DFT results

amorphous SiO2 with 4.1×10¹⁴ OH/cm², MoO2Cl2 adsorbed on a full inhibitor layer of trimethoxy(phenyl)silane (bound by SiPh(OMe)3 + H* → SiC8H11O2* + CH4O; 2.1 per nm²), in-plane cell area 1.45 nm² / rev-vdW-DF2//r2SCAN+rVV10 (remark: not checked against measurements; one patch of a glass that a learned potential made; the slab has a lower form) / molecular adsorption energy (negative if bound): -0.40 eV
bare Cu(111) slab, isopropoxodimethylaluminium adsorbed on a full inhibitor layer of acetylacetone (enol) (bound by Hacac → C5H7O2* + ½ H2; 2.7 per nm²), in-plane cell area 1.48 nm² / optB88-vdW//r2SCAN+rVV10 (remark: not checked against measurements; the inhibitors move aside, over an unknown barrier) / molecular adsorption energy (negative if bound): -1.40 eV